crystal	space group	method	result
CuAl2Cr3S8	No. 160	DFT-HSE06	computed electronic band gap 2.08 eV
Y4Ge5Si2	No. 10	DFT-r2SCAN	magnetization M 0.00 Bohr magnetons per atom
VCuAl2	No. 123	r2SCAN+rVV10	heat of formation -0.24 eV/atom
Cd2ZnS3	No. 9	DFT-HSE06	valence band complexity factor N_v*K* from HSE06 1.7; smallest eigenvalue of the HSE06 hole effective mass tensor 0.90 m0; largest principal hole effective mass (HSE06) 0.97 m0; minimum vertical separation between the two highest valence bands near the VBM (HSE06) 0.01 eV; assured hole Fermi surface complexity factor (HSE06) 1.7; assured DOS mass m_d* for holes from HSE06 1.34 m0
Sr2Si5N8	No. 9	DFT-r2SCAN	volume per atom 12.5 Å3/atom
Mo2GaC MAX phase	No. 194	DFT-r2SCAN	shear modulus G 101 GPa; Young's modulus 261 GPa
SrSeO3 (0 0 1) surface	No. 11	DFT-r2SCAN	surface energy γ 0.32 J/m²
Sr8Bi5As	No. 82	r2SCAN+rVV10	bulk modulus K 34 GPa